Computed values

Compound  Case  Functional  Remark  Result
CH3 adsorbed on Ni(111)  -  rev-vdW-DF2  -  closest C(ads)–Ni(surf) contact 2.09 Å; C-H bond length of the adsorbed species 1.12 Å
CoCp(CO)2 adsorbed on bare NiAl(110)  adsorbed as the whole molecule, 1.08 per square nanometre  vdW-DF2  -  shortest bond length between an C atom of the adsorbate and an Ni atom of the surface 1.95 Å
adsorbed CH₃N(CH₂)CHC(CH₂)O on the Ni-terminated (100) surface of δ-Ni₂Si (axis convention b < a < c)  -  rev-vdW-DF2  -  closest C(ads)–Ni(surf) contact 2.00 Å; closest O(ads)–Si(surf) contact 1.76 Å; C–C bond length in the adsorbate 1.42 Å; C-O bond length of the adsorbed species 1.39 Å; maximum C-N bond length within the adsorbate 1.46 Å
CO on clean NiSi(010) (Pnma setting, b the shortest axis)  adsorbed as the whole molecule, 0.89 per square nanometre  rev-vdW-DF2  the thin slab distorts; the surface is metastable, as it has a lower form  shortest bond length between an C atom of the adsorbate and an Ni atom of the surface 1.80 Å